CsRb2P in Fm-3m by AFQMC on cohesion (against r2SCAN+rVV10) => cohesive energy correction ΔE_coh from AFQMC -0.09 eV/atom
CuAl2PN4 in I-42m by AFQMC on cohesion (against r2SCAN) => cohesive energy correction ΔE_coh from AFQMC 0.01 eV/atom